Q: What does DFT-r2SCAN give for Co₂N [#60]?
A: The magnetic moment per atom is 0.0 μB/atom.

Task: estimate the r2SCAN+rVV10 result for C8H8Cl2CoN4S2 [C2/c].
Answer: magnetic moment per atom 0.1 μB/atom

Q: What does r2SCAN+U give for HfVSi2O7 [C2]?
A: The magnetic moment per atom is 0.0 μB/atom.

Task: estimate the DFT-r2SCAN result for Mn₃ZnCN [#164].
Answer: magnetic moment per atom 0.0 μB/atom